Simulation summary

bare TiN(100), reaction [C4H9S]* + SiH2I2 → I* + [C4H9S]SiH2I at a full inhibitor layer of butanethiol (bound by BuSH → C4H9S* + ½ H2; 5.6 per nm²), 1.78 nm² cell, gas at 10 Pa / transition-state theory on optB88-vdW//r2SCAN+rVV10 (remark: not checked against measurements; other bonds change too; the reference layer relaxed to a lower form; with estimated vibrations) / log10 of the desorption rate constant of the gaseous product in s⁻¹ at 400 °C: 13.0
B substituting for Si at the (011) twin boundary in C54 TiSi2, 0.88 solute atoms per nm², with a the shortest axis and c the longest / PBEsol (remark: not checked against measurements) / ΔE_seg, most stable site, referenced to the like site in bulk TiSi₂ (negative for binding): -0.54 eV
C (Fd-3m), As on C's site, charge 0, spin 1/2, about C3v symmetry, nucleus: C with 4 C at 1.54 Å, 6.13 Å from the atom with the most spin / r2SCAN on HSE06 geometries (remark: the cell is far too small for this state; in a test radical the isotropic part was over 25% off the all-electron value) / isotropic ¹³C hyperfine coupling constant: 27.1 MHz / dipolar part of the ¹³C hyperfine interaction, (A∥ − A_iso)/2: 0.01 MHz
monoclinic HfO2 (P21/c), Te on O's site, on the O site with 4 Hf neighbours at a mean 2.20 Å, net spin 0 μB at charge +6 and 1 μB at charge +5 / HISS (remark: it has rearranged away from the named sites; one charge is never the lowest (negative U); an unsure charge correction; such values missed their lab check) / vertical transition energy for radiative electron capture, initial charge state +6: 2.37 eV
amorphous InGaZnO₄ (a-InGaZnO₄), O atom (bonded to 2 In, 1 Ga and 1 Zn; 2.90 Å from the defect) at an O vacancy (charge 0; the missing O was bonded to 2 In and 1 Ga; nearest metals Ga at 1.7 Å, In at 1.9 Å, In at 2.7 Å, In at 3.5 Å and In at 3.6 Å) / LAK on r2SCAN geometries (remark: such values missed their lab check; a learned potential made the glass) / oxygen-17 quadrupolar coupling C_Q: 2.78 MHz
unsupported slab model of β-Ga₂O₃(001) built from 6 cation layers of the C2/m crystal, indexed on a 12.2 × 3.0 × 5.8 Å cell, 2×1 cell, with 2 × (O replaced by 2 F) on each face per 37 Å² cell / r2SCAN+rVV10 (remark: not checked against measurements) / bulk-referenced out-of-plane strain between cation planes 1 and 2 (labeled from the surface, two-face average): 0.1 % / bulk-referenced out-of-plane strain between cation planes 2 and 3 (labeled from the surface, two-face average): 0.1 % / bulk-referenced out-of-plane strain between cation planes 3 and 4 (labeled from the surface, two-face average): -0.1 %
dissociative electron ionisation of an isolated TeOBr₂ molecule giving neutral TeOBr, Br⁺ and 2 outgoing electrons / PBE0-D3(BJ)//ωB97X-D3(BJ) (remark: not checked against measurements) / minimum energy thermochemically required for the reaction at 0 K: 13.85 eV
MgO (Fm-3m), recoiling Mg atom, bonded to 6 O, 184-atom cell at 0 K, kicked about 3° off [111], 52° from pointing at a bonded neighbour, on a line that passes 0.2 Å from the O atom 3.6 Å ahead, one trajectory after a recoil of 67.5 eV / HSE06 on r2SCAN geometries (remark: not checked against measurements) / highest potential energy of any trajectory frame, referenced to the ideal crystal: 45.54 eV